Computed values

Mg2V2Rh5Al [R-3m] by r2SCAN (remark: the magnetic order is undecided) => highest magnetic moment on any atom 0.83 μB, saturation magnetization 0.00 T, absolute DOS spin polarization at E_F 0.00 %, FM stabilisation energy against the most favourable competing order -2 meV per magnetic atom
Sc2InN2 [P63/mmc] by r2SCAN => magnetization M 0.00 μ_B/atom
AsSe2 [No. 5] by HSE06 => theoretical E_g 1.77 eV
nickel iron oxide NiFe2O4 [No. 12], (001) surface plane by r2SCAN+U (remark: may be polar) => surface energy 1.39 J m-2